Computed values

crystal, symmetry, functional, remark, formation energy [eV/atom], experiment
delta-Al3Ni2, -, r²SCAN+rVV10, doubtful: it includes the strain energy of another functional's geometry, -0.63, "formation enthalpy = -282.4 kJ/mol (hexagonal, 298 K)"
Pb2TiNbO6, P4/mmm, DFT-LDA, doubtful: it includes the strain energy of another functional's geometry, -2.50, -
Al5GaSb6, P31m, PET-MAD-S 1.6 (machine-learned potential), -, -0.25, -
alpha-C2SiTi3, -, PW91, doubtful: it includes the strain energy of another functional's geometry, -0.89, -
Al4PS3Sb, P-6m2, r2SCAN meta-GGA, -, -0.43, -
HgTe6Zn5, P3m1, DFT-LDA, -, -0.35, -
B1 ClLi, -, r²SCAN+D4, -, -2.12, "formation enthalpy = -408.8 kJ/mol (cubic, 298 K)"
GeNi3PtSi3, Pm, r2SCAN meta-GGA, doubtful: it includes the strain energy of another functional's geometry, -0.46, -